Calculated properties

| Crystal | Symmetry | System | Functional | Result |
|---|---|---|---|---|
| Ru3Ni2Al5 | P2/m | - | SevenNet-l3i5 (machine-learned potential) | enthalpy of formation -0.71 eV atom⁻¹ |
| WSnS4 | P-3m1 | P substituting for S (site 3 of 4), 1 in 24 | r²SCAN+D3(BJ) | substitutional energy 1.66 eV |
| ZnHgGe2P2As2 | P1 | - | PBEsol | enthalpy of formation -0.07 eV atom⁻¹ |
| D022 tantalum trialuminide | - | Be atom occupying an Al lattice site (site 1 of 2), 16.7% Be | vdW-DF3-opt2 | density of states within about 0.4 eV of the Fermi energy 0.283 states/eV per atom |